| compound | space group | case | theory | remark | result | expt. |
|---|---|---|---|---|---|---|
| Ge2 Hf1 O8 Zr1 | I-4m2, no. 119 | - | PBE | - | crystal density 6.255 g/cm3; average nearest-neighbour interatomic distance 1.828 angstrom; lattice parameter a 6.755 angstrom; lattice parameter c 6.318 angstrom; mean nearest-neighbour (NN) distance of germanium for a coordination number of 4 1.765 angstrom | - |
| Al1 Cu2 In1 O4 | R-3m, no. 166 | - | SevenNet-0 (machine-learned potential) | - | mean atomic volume 12.2 Å3/atom | - |
| Ge1 Ni2 Si1(1 0 0) surface | P21, no. 4 | film thickness 14.0 Å | PBE | - | average DOS within approximately ±0.2 eV of the Fermi level 0.423 states/eV per atom | - |
| A15 W(1 1 1) surface | - | film thickness 8.4 Å | spline MEAM (force field) | - | surface energy γ 3.18 J/m² | W (Im-3m): mean surface energy = 2.9 J/m² |
| In5Ga3Te2Se2S4 | P3m1 | - | LDA+SOC | doubtful: it includes the strain energy of another functional's geometry | energy relative to the composition-weighted average of In4TeSeS2 and Ga4TeSeS2 in their P3m1 forms 15.70 meV per atom | - |
| Al1 In1 N2(11-20) surface | P3m1, no. 156 | film thickness 4.9 Å | PBEsol+D3 | - | electron affinity 4.38 eV | - |
| TiFeO3 | R3c | Ni substituting for Fe, 1 in 8 | PBE | - | substitutional energy 0.60 eV | - |
| As3 Ga2 In2 Sb1 | R3m, no. 160 | neutral antisite Ga on the As sublattice (Ga_{As}) (next to 3 Ga and 1 In), vs. pure elements, 32 atoms/cell | r2SCAN | - | ΔEf 1.53 eV | - |